First-principles data

- monoclinic Hf<sub>2</sub>ZrC<sub>3</sub> (P2<sub>1</sub>/m, No. 11): revTPSS (remark: doubtful: it includes the strain energy of another functional's geometry) relative energy E<sub>rel</sub> (reference: P2/m ordering) -0.746 meV atom⁻¹
- monoclinic EuSrO<sub>2</sub> (Pm, No. 6): PET-OMat-S (machine-learned potential) relative energy E<sub>rel</sub> (reference: P2/m ordering) -1.827 meV atom⁻¹
- orthorhombic ordered Sc<sub>0.75</sub>In<sub>0.25</sub>N (Cmmm, No. 65): DFT (LDA) (remark: doubtful: it includes the strain energy of another functional's geometry) relative energy E<sub>rel</sub> (reference: P2/m ordering) 2.168 meV atom⁻¹
- rhombohedral PbSnSSe (R3m, No. 160): SCAN (remark: doubtful: it includes the strain energy of another functional's geometry) relative energy E<sub>rel</sub> (reference: P2/m ordering) -9.549 meV atom⁻¹